{"compound": "WSTe", "space_group": "P-6m2, no. 187", "method": "DFT (LDA)", "remark": "doubtful: it includes the strain energy of another functional's geometry", "E_f [eV per atom]": -0.50}
{"compound": "AlPTe4", "space_group": "I222, no. 23", "method": "DFT (LDA)", "remark": "doubtful: it includes the strain energy of another functional's geometry", "E_f [eV per atom]": 0.03}
{"compound": "In2AlSb3", "space_group": "C2221", "method": "PET-OMat-S (machine-learned potential)", "E_f [eV per atom]": -0.12}
{"compound": "TiZrBa2O6", "space_group": "Fm-3m, no. 225", "method": "DFT (LDA)", "remark": "doubtful: it includes the strain energy of another functional's geometry", "E_f [eV per atom]": -3.56}
{"compound": "AlIn5P4As2", "space_group": "Cm, no. 8", "method": "MACE-MPA-0 (machine-learned potential)", "E_f [eV per atom]": -0.29}
{"compound": "Ge2OF5", "space_group": "C2/m, no. 12", "method": "SevenNet-l3i5 (machine-learned potential)", "E_f [eV per atom]": -2.18}
{"compound": "Cs5Cl4I", "space_group": "P4/mmm, no. 123", "method": "DFT (LDA)", "remark": "doubtful: it includes the strain energy of another functional's geometry", "E_f [eV per atom]": -1.95}
{"compound": "PtCo3Mn2", "space_group": "Cmmm, no. 65", "method": "DFT-PBEsol", "E_f [eV per atom]": 0.06}
{"compound": "SnZnCu2Se4", "space_group": "Aem2, no. 39", "method": "PET-OMat-S (machine-learned potential)", "E_f [eV per atom]": -0.34, "measured": "SnZnCu2Se4 (I-4): formation enthalpy = -391.91 kJ/mol (298 K, calorimetry from elements)"}
{"compound": "FeLiNaF5", "space_group": "P-1, no. 2", "method": "PBE+U", "E_f [eV per atom]": -2.93}
{"compound": "WMo3S8", "space_group": "Imm2, no. 44", "method": "r2SCAN+D3(BJ)", "E_f [eV per atom]": -1.04}
{"compound": "CuPt-ordered In2PAs", "space_group": "R3m", "method": "DFT-r2SCAN", "remark": "doubtful: it includes the strain energy of another functional's geometry", "E_f [eV per atom]": -0.38}